Computed values

the reaction Ni(iPr-amd)2* → Ni(CH3CH(CH3)NC(CH2)NCH(CH3)CH3)(iPr-amd)* + H* on Ni/Si-terminated NiSi(111) precovered with 3.9 CH3 per nm² (1.54 nm² cell, iPr-amd: N,N'-diisopropylacetamidinate) was studied in r2SCAN+rVV10//rev-vdW-DF2 (remark: the same calculation in rev-vdW-DF2 missed its lab check on clean surfaces' barriers; the surface itself rearranges; the layer rearranges into a higher form than its reference, and a lower one may exist), where its transition-state energy relative to the gas-phase reactant equals 0.10 eV.
CH₃CHCHC on the (101) face of Al/Cu-terminated θ-CuAl₂ was studied in optB88-vdW//rev-vdW-DF2 (remark: the same calculation in rev-vdW-DF2 missed its lab check), where its formation energy with CH₄(g) and H₂(g) as reference states equals 4.23 eV.
Within PBEsol ΔSCF on r2SCAN+rVV10 geometries, a surface Zn atom (bonded to 4 O; 1.4 Å below the adsorbate-free surface's top heavy atom) beside the adsorbed product of the step OH* + NH3 → NH2* + H2O on hydroxyl-terminated wurtzite ZnO(0001) with bridging OH at a surface density of 5.6 nm⁻² (coverage 0.92 per nm²) (remark: the slab has an unscreened polarization field; the slab's own field lowers the top's lines by roughly 0.2 eV against the substrate's; the product may have lower forms) is found to have a Zn 2p3/2 binding energy shift relative to the substrate peak of 0.61 eV.
Within r2SCAN molecular dynamics, a recoiling P atom in cubic GaP (F4̄3m, no. 216) (bonded to 4 Ga, 144-atom cell at 0 K, kicked along [1 0.08 0.09], 55° from pointing at a bonded neighbour, on a line that passes 1.4 Å from the Ga atom 4.3 Å ahead, one trajectory after a recoil of 15.7 eV) is found to have a potential energy relative to the perfect crystal at 3.43 fs of 0.72 eV, a potential energy relative to the perfect crystal at 5.78 fs of 1.87 eV, a potential energy relative to the perfect crystal at 8.23 fs of 3.30 eV, a potential energy relative to the perfect crystal at 12.21 fs of 5.33 eV, a potential energy relative to the perfect crystal at 18.13 fs of 6.70 eV and a potential energy relative to the perfect crystal at 26.27 fs of 7.31 eV.
SiH₂ adsorbate on RuSi(110) in the CsCl structure, terminated by both Ru and Si, carrying 14.4 preadsorbed Si per nm² (0.97 nm² cell) was studied in rev-vdW-DF2 (remark: this method missed its lab check on clean surfaces; the surface itself rearranges), where its formation energy with SiH₄(g) and H₂(g) as reference states equals -0.29 eV and its change in adsorption energy relative to the clean surface (positive = weaker binding) equals 0.53 eV.
Within PW6B95-D3(BJ)//ωB97X-D3(BJ), the vapor-phase conversion of WOF₄ and Ga(CH₃)₃ into WO(CH₃)F₃ and Ga(CH₃)₂F by exchange of ligands (remark: not checked against measurements) is found to have an enthalpy of reaction at 298 K of 2.0 kJ/mol.
Within r2SCAN with semicore states, an O atom (bonded to 2 In and 2 Ga at 1.88 to 2.65 Å) in amorphous In-Ga oxide (In:Ga = 1:5) (defect-free, quenched sample 5) (remark: such values missed their lab check; a learned potential made the glass) is found to have a ¹⁷O quadrupole coupling C_Q (eQV_zz/h) of 2.44 MHz.
An O atom (bonded to 1 In and 2 Ga at 1.83 to 2.17 Å) in amorphous In-Ga-O with In:Ga = 1:1 (defect-free, quenched sample 6) was studied in LAK on r2SCAN geometries (remark: such values missed their lab check; a learned potential made the glass), where its ¹⁷O quadrupole coupling C_Q (eQV_zz/h) equals 3.39 MHz.